Calculated properties

gaseous [ZnMeI]2 by PBE0-D3(BJ) => Zn-C distance (centre to ligand) 1.941 Å, Zn-I distance (centre to ligand) 2.644 Å, intrinsic atomic orbital charge on the central Zn 1.19 e, Bader charge on the central Zn 0.83 e, distance between the two central atoms 3.503 Å
*SiBrCl → *SiBr + *Cl on t-MoSi2(112) (tetragonal phase, Si-terminated) by RPBE//rev-vdW-DF2 (remark: not checked against measurements; the surface itself rearranges) => reaction energy (each species adsorbed separately) -0.41 eV
Si0.5Ge0.5(100)-(2×1), with one H on each dimer atom, etch step (*Ge)2SiH2 → the surface without it + SiH2(g) (SiH2 leaving; once the site has reacted with 1 H2), at the Si that starts bonded to H at 1.49, H at 1.49, Ge at 2.38 and Ge at 2.38 Å, whose 2.38 Å bond breaks, 1.22 nm² cell by rev-vdW-DF2//r2SCAN+rVV10 (remark: r2SCAN+rVV10 missed its lab check on desorption; one random arrangement of the alloy) => reaction energy (to the separated products) 3.82 eV
gas-phase dissociative ionization e⁻ + LaEtCl2 → LaEtCl + Cl⁺ + 2 e⁻ by PBE0-D3(BJ)//ωB97X-D3(BJ) (remark: not checked against measurements) => thermochemical threshold energy at 0 K 18.29 eV
cleavage of the Si–H bond in the silicon cluster model Si(SiH3)(OH)2–H by HF in aqueous solution, 3 additional explicit water molecules, 1 M etchant, associative mechanism by r2SCAN-D4/SMD//B3LYP-D4 (remark: this method missed its lab check) => Gibbs energy of the reactant complex relative to the separated reactants (25 °C) 8.7 kJ/mol, Gibbs energy of the first transition state relative to the separated reactants (Si-F forms and H transfer, 25 °C) 46.7 kJ/mol, Gibbs energy of the intermediate relative to the separated reactants (adduct, 25 °C) 37.8 kJ/mol, Gibbs energy of the second transition state relative to the separated reactants (Si-H breaks and H transfer, 25 °C) 40.6 kJ/mol, Gibbs energy of the product complex relative to the separated reactants (25 °C) -96.9 kJ/mol
H-passivated Si(001)-2×1, except at the reaction site, with a single Sn atom in the closest non-bonded top-layer site of the same type, reaction SiH2Cl2(g) → SiH2Cl* + Cl* (dissociative adsorption) at the two atoms of one dimer (bare Si and bare Si), in-plane supercell area 2.36 nm² by transition-state theory on rev-vdW-DF2//r2SCAN+rVV10 (remark: r2SCAN+rVV10 missed its lab check on barriers) => log10 of the rate constant of crossing the barrier in s⁻¹ (from the adsorbed state, 800 °C) 11.4, log10 of the rate constant of crossing the barrier in s⁻¹ (from the adsorbed state, 1000 °C) 11.5
amorphous InGaZnO4 with a low mass density of 5.24 g cm⁻³, O atom (bonded to 1 In, 1 Ga and 1 Zn; to 2 In, 1 Ga and 1 Zn without the defect; 2.83 Å from the defect) at an O vacancy (charge +2; the missing O was bonded to 1 In, 2 Ga and 1 Zn; nearest metals Ga at 1.9 Å, Ga at 2.0 Å, Zn at 2.1 Å, In at 2.5 Å and Zn at 3.7 Å) by HSE06 on r2SCAN geometries (remark: such values missed their lab check; a learned potential made the glass; includes a lasting rearrangement of the glass) => quadrupole coupling C_Q of ¹⁷O 4.79 MHz
sinoite (disilicon dinitride oxide), vacancy-H pair (Vac_O–H_i), charge -2, spin 1/2, about C1 symmetry, nucleus: O with 2 Si at 1.62 to 1.64 Å, 3.73 Å from the atom with the most spin by r2SCAN on HSE06 geometries => quadrupole coupling eQVzz/h of ¹⁷O -4.72 MHz, net spin on the atom (in its Voronoi cell) 0.025 electrons
amorphous oxide of In and Zn in the atomic ratio 5:1, O atom (bonded to 2 In and 2 Zn at 1.94 to 2.19 Å), defect-free, melt-quenched sample 1 by r²SCAN (remark: such values missed their lab check; a learned potential made the glass) => quadrupole coupling C_Q of ¹⁷O -1.50 MHz, field-gradient asymmetry η 0.79
free pair of neutral oxygen and zirconium atoms, unrestricted formalism, lowest electronic state obtained by scalar-relativistic LDA (remark: unlike r2SCAN's) => net number of unpaired spins (0.7 Å apart) 2, net number of unpaired spins (0.8 Å apart) 2, net number of unpaired spins (1.3 Å apart) 0.00, net number of unpaired spins (1.4 Å apart) 0.00, net number of unpaired spins (1.5 Å apart) 0.00
adsorbed Al(CH3)F on Al-terminated Al3Ta(110) by optB88-vdW//rev-vdW-DF2 (remark: the same calculation in rev-vdW-DF2 missed its lab check) => formation energy (against Al(s), CH4(g), HF(g) and H2(g)) -1.90 eV
a-InGaZnO (In:Ga:Zn = 1:1:2), O atom (bonded to 2 In and 1 Zn; 2.78 Å from the defect) at interstitial H (charge -1; as H on metal; nearest metals In at 1.8 Å, In at 1.9 Å, Zn at 2.2 Å, Zn at 2.9 Å and Zn at 3.2 Å) by r²SCAN (remark: such values missed their lab check; a learned potential made the glass; usually not the lowest form at this charge; includes a lasting rearrangement of the glass) => quadrupole coupling C_Q of ¹⁷O 4.72 MHz, field-gradient asymmetry η 0.68
Cu2O(100) with 5.6×10¹⁴ cm⁻² bridging OH (copper native oxide model), reaction RuCpEt(CO)2 → Ru(C5H5)Et(CO)* + CO (RuCpEt(CO)2 = dicarbonyl(cyclopentadienyl)(ethyl)ruthenium), in-plane cell area 1.43 nm² by r2SCAN+rVV10 (remark: not checked against measurements) => reaction energy (from the separated reactants to the adsorbed products) 0.37 eV, reaction energy (from the separated reactants to the separated products) 0.82 eV, desorption energy of the gaseous product 0.45 eV
Ru single atom + V_S(top) + V_S(bottom), same column, in free-standing 1H-NbS2 monolayer, adsorbed state, relaxed by rev-vdW-DF2 (remark: the same calculation in r2SCAN+rVV10 missed its lab check) => distance from the sheet's mid-plane 1.18 Å
4H-silicon carbide, B-vacancy pair (B_Si–Vac_C), on a hexagonal C lattice site and a quasi-cubic Si lattice site, total spin moment 1 μB in the 0 charge state and 0 μB in the -1 charge state by r²SCAN (remark: from an extrapolated curve; such barriers missed their lab check, and real ones can be far lower) => classical capture barrier from the configuration-coordinate curves (hole capture at charge -1) 2.20 eV
free-standing ZrO2 slab (parent phase: polar orthorhombic Pca21, orientation: (010), cation layers: 2), polar axis along c, in-plane lattice parameters relaxed, areas refer to the as-cut cell, clean surfaces by r2SCAN+rVV10 (remark: not checked against measurements; the film left that phase as it relaxed, and what it became depends on the search) => lower principal in-plane strain from the bulk's lattice (positive if tensile) -10.31 %, higher principal in-plane strain from the bulk's lattice (positive if tensile) 7.83 %, energy gained by relaxing the in-plane lattice 483.0 meV per cation
free pair of neutral ruthenium and palladium atoms, lowest-energy state found, zero impact parameter, as a function of c.m. collision energy by scalar-relativistic LDA (remark: not checked against measurements) => distance of closest approach (at 1 eV) 1.763 Å, distance of closest approach (at 3 eV) 1.695 Å, distance of closest approach (at 10 eV) 1.554 Å, distance of closest approach (at 30 eV) 1.372 Å, distance of closest approach (at 100 eV) 1.132 Å, distance of closest approach (at 300 eV) 0.913 Å
regular O site near the interface between amorphous In2O3 and amorphous HfO2 on top of it, 4.2 Å into the amorphous In2O3 from interface 2, total charge +1, reaction: O-H → H on another O, sought towards the channel's middle by HISS + transition-state theory with a kT/h prefactor (remark: one path at one site in one model; an end point may not be fully relaxed; may include a change elsewhere in the stack; the reactants have a lower arrangement; not checked against measurements) => log10 of the zero-point-corrected forward rate per second (at 125 °C) 9.2, log10 of the zero-point-corrected forward rate per second (at 400 °C) 10.9
(110)-oriented silicon with hydrogen surface termination outside the reaction site, band of the antisymmetric C-H stretch of CH3 bonded to Si (2 modes per cell) at the reacting site after the step SiH3CH3(g) → SiH2CH3* + H* (at two bonded surface atoms (bare Si and bare Si)), 1.3 nm² per periodic cell by r2SCAN+rVV10 (remark: the product may have lower forms) => mean length of the stretching bonds 1.093 Å, Cartesian force constant between the bond's two atoms (along the bond) 30.4 eV/Å²
nitrided SiO2 on Si(001), O atom (bonded to 2 Si at 1.61 to 1.64 Å with an angle of 149°; 2.0 Å from the defect's centre; 0.3 Å into the amorphous SiO2 from the interface) at a regular Si-Si bond with added 2 H (charge 0; 1.3 Å into the Si from the interface) in a stack by HSE (remark: one small model of the interface) => intrinsic-atomic-orbital (IAO) charge of O (ground state) -0.90 e
the reaction CH2F2* → CHF2* + H* on Ir(211) by rev-vdW-DF2 => C-H distance in the transition state (breaking bond) 1.34 Å, magnitude of the transition state's imaginary frequency (rigid slab) 329 cm-1, net Bader charge on the adsorbate in the transition state -0.01 e, zero-point correction to the forward barrier -0.12 eV
Sn(NMe2)4 adsorbed on Ru(0001), with a quarter layer of O in hcp hollows (2×2), coverage 0.99 per nm², reacted: split into SnC6H18N3 (on Ru) and C2H6N (on Ru), 1 Sn-N bond opened by r2SCAN+rVV10 (remark: not checked against measurements; other products may be lower) => reactive adsorption energy from the gas (negative if exothermic) -3.82 eV
alpha-quartz silica [P3221, No. 154], substitutional Ga on the Si site, ground-state configuration in each charge state by HSEsol (remark: the supercell may bias an open shell's anisotropy; not checked against measurements) => slope of the formation energy with tensile biaxial strain in the (001) plane (charge 0) -43 meV/%, slope of the formation energy with tensile strain under uniaxial stress along [100] (charge 0, minimum over orientations) -28 meV/%, slope of the formation energy with tensile strain under uniaxial stress along [100] (charge 0, maximum over orientations) -3 meV/%
cubic copper (Cu) [Fm-3m, No. 225], Ta_Cu + H_i defect complex, cell with 108 lattice sites, defect–defect distance 1.98 Å, 4 bridging host atoms, H 5-fold coordinated to Cu by r²SCAN => change in the relaxation volume on pairing 0.5 Å³, largest displacement of a host atom 0.10 Å, Bader charge of Ta 1.18 e, shortest Ta-Cu distance 2.57 Å, displacement of Ta off the lattice site 0.06 Å, Bader charge of H -0.36 e